Computed values

Compound & Symmetry & Functional & Heat of formation [eV atom⁻¹] \\
\hline
BaCaGe & Pnma & DFT (r2SCAN) & -0.72 \\
Mn$_{5}$O$_{8}$ & C2/m, monoclinic & r²SCAN+U & -1.98 \\
Cs2AuBi & Cmcm & DFT (r2SCAN) & -0.55 \\
Li$_{2}$TiV$_{2}$O$_{5}$ & C2/m, monoclinic & DFT (r2SCAN) & -2.66 \\